Computed values

With DFT-PBEsol, we obtain for SnInF5 (space group Immm, no. 71) ((001) in-plane biaxial strain of -0.75%) a lowest zone-center optical phonon frequency (negative if imaginary) of 17.55 cm-1, a mean clamped-ion dielectric constant of 2.874 and a static refractive index n(0) averaged over directions of 1.695.

With PET-OMAD-S (machine-learned potential), we obtain for TlPbRbBr6 (space group P312, no. 149) a bulk elastic modulus of 12 GPa.

Calculations on platinum silicide (space group P4/nmm, no. 129) with HSEsol+SOC yield a lowest zone-center optical phonon frequency (negative if imaginary) of 113.2 cm-1.

With AM05, we obtain for Fe2CoSn (space group F-43m) a ΔH_f of 0.0 eV atom⁻¹.

With DFT-r2SCAN, we obtain for NbYN2 (space group P63/mmc, no. 194) ((0001) biaxial strain, ε_∥ = +4.5%, ε_⊥ = 0) a lowest zone-center optical phonon frequency (negative if imaginary) of 98.96 cm-1.

With DFT-r2SCAN, we obtain for W3Mo (space group Cmmm) a calculated energy band gap of 0.0 eV.

Calculations on PbZrCaSrO6 (space group R3, no. 146) with evGW0@PBEsol yield a calculated energy band gap of 3.9 eV.

With DFT-HSE06, we obtain for Cs3As2Cl9 (space group P-3m1, no. 164) an a-axis lattice constant of 7.571 Å, a unit-cell parameter c of 9.089 Å, a calculated density of 3.193 g/cm^3 and an average nearest-neighbour interatomic distance of 2.697 Å.

Calculations on WNbVC3 (space group I4mm, no. 107) with DFT-HSE06 yield a volume per atom of 10 Å³/atom.

With vdW-DF-cx, we obtain for Sr2ZnO3 (space group Immm) a calculated min. direct gap of 1.142 eV.

Calculations on AgCuVSO3 (space group P1) with MACE-MPA-0 (machine-learned potential) yield a volume per atom of 17 Å³/atom.

With r2SCAN+SOC, we obtain for NiAuFe (space group I4mm, no. 107) a total magnetic moment per atom of 1.3 Bohr magnetons per atom.